BeCd2O3 (P-421m, tetragonal) / r2SCAN / density: 6.85 g/cm³ / energy above the convex hull of competing phases: 82 meV atom⁻¹ / crystal binding energy relative to isolated atoms: 4.16 eV/atom
CoW2Ti (Fm-3m, cubic) / PBEsol / density: 14.00 g/cm³ / energy above the convex hull of competing phases: 421 meV atom⁻¹ / total density of states (TDOS) at EF: 0.91 per eV per atom
Bi2B6O9 (C2, monoclinic) / r2SCAN+rVV10 / density: 4.50 g/cm³ / energy above the convex hull of competing phases: 62 meV atom⁻¹ / crystal binding energy relative to isolated atoms: 6.25 eV/atom
WVCoN4 (P-4m2, tetragonal) / r2SCAN / density: 7.83 g/cm³ / energy above the convex hull of competing phases: 142 meV atom⁻¹ / crystal binding energy relative to isolated atoms: 5.67 eV/atom / total density of states (TDOS) at EF: 0.21 per eV per atom
Ni4Mn3Mg (P4/mmm, tetragonal) / r2SCAN / density: 6.94 g/cm³ / energy above the convex hull of competing phases: 2 meV atom⁻¹ / crystal binding energy relative to isolated atoms: 4.01 eV/atom / total density of states (TDOS) at EF: 0.35 per eV per atom
Ti2GaSiN5 (P21/c, monoclinic) / r2SCAN / density: 4.28 g/cm³ / energy above the convex hull of competing phases: 69 meV atom⁻¹ / crystal binding energy relative to isolated atoms: 5.83 eV/atom / total density of states (TDOS) at EF: 0.19 per eV per atom
Ti3ScN5 (P-1, triclinic) / r2SCAN / density: 4.38 g/cm³ / energy above the convex hull of competing phases: 55 meV atom⁻¹ / crystal binding energy relative to isolated atoms: 6.43 eV/atom
Mn3VNbSc (P63mc, hexagonal) / r2SCAN / density: 6.42 g/cm³ / energy above the convex hull of competing phases: 82 meV atom⁻¹ / crystal binding energy relative to isolated atoms: 4.20 eV/atom / total density of states (TDOS) at EF: 0.74 per eV per atom
In2YN3 (P3m1, trigonal) / r2SCAN / density: 6.54 g/cm³ / energy above the convex hull of competing phases: 35 meV atom⁻¹ / crystal binding energy relative to isolated atoms: 4.57 eV/atom / total density of states (TDOS) at EF: 0.10 per eV per atom
Bi5In2Ni3 (P-3m1, trigonal) / r2SCAN+rVV10 / density: 9.45 g/cm³ / energy above the convex hull of competing phases: 58 meV atom⁻¹ / crystal binding energy relative to isolated atoms: 3.31 eV/atom / total density of states (TDOS) at EF: 0.51 per eV per atom
GaNi2Ta3 (Cmcm, orthorhombic) / r2SCAN / density: 13.72 g/cm³ / energy above the convex hull of competing phases: 52 meV atom⁻¹ / crystal binding energy relative to isolated atoms: 6.28 eV/atom / total density of states (TDOS) at EF: 0.61 per eV per atom
wurtzite LiF (P63mc) / r2SCAN / density: 2.19 g/cm³ / energy above the convex hull of competing phases: 32 meV atom⁻¹ / crystal binding energy relative to isolated atoms: 4.37 eV/atom; vs experiment: LiF (Fm-3m): cohesive energy = 852 kJ/mol (atomization energy of the solid, per formula unit); LiF (phase not stated): density = 2.64 g/cm³ (single crystal, 4 K)